Calculated properties

Q: What does r²SCAN give for LaIrGe2 (space group Cmcm)?
A: The average volume per atom is 20.9 Å³/atom.

Task: estimate the r²SCAN result for SnPdRh (space group Pnma).
Answer: ⟨ε_2^inter⟩ (λ = 800–2500 nm) 35.4, mean absorption cross section per unit volume of a small sphere in water at wavelengths from 700 to 1350 nm 5.0 μm² per μm³ and mean absorption cross section per unit volume of a small sphere in water at wavelengths from 400 to 700 nm 20.1 μm² per μm³

Task: estimate the r²SCAN result for Li2Cs2GeO4 (space group P-1).
Answer: calculated energy gap 4.38 eV

Task: estimate the r²SCAN result for dolomite calcium magnesium carbonate.
Answer: r2SCAN-BTE phonon thermal conductivity at 300 K, maximised over all directions 7.64 W/(m K)

Task: estimate the r²SCAN result for AlCu2Se3 (space group Cc).
Answer: bulk elastic modulus 72 GPa

Task: estimate the Boltzmann equation in r²SCAN result for 3R-cuprous aluminate.
Answer: wave-like tunneling fraction of the lattice thermal conductivity at 300 K from the Boltzmann transport equation with r2SCAN 0.24 %, lattice thermal conductivity anisotropy κ_max/κ_min at 300 K (r2SCAN) 1.33, r2SCAN phonon thermal conductivity κ_ph in the direction of poorest heat conduction at 300 K 56.25 W/(m K) and average frequency-normalised phonon broadening at 300 K at the r2SCAN level 1.8 %

Task: estimate the HSE06+D3 result for In2GeS (space group I-42d).
Answer: calculated lowest direct bandgap 0.81 eV, theoretical density 5.19 g/cm3 and formation energy ΔE_cp relative to the most competing phases 74 meV per atom

Q: What does r²SCAN give for the (110) Ti9ScN9 surface (space group P-1)?
A: The surface formation energy is 1.58 J m⁻².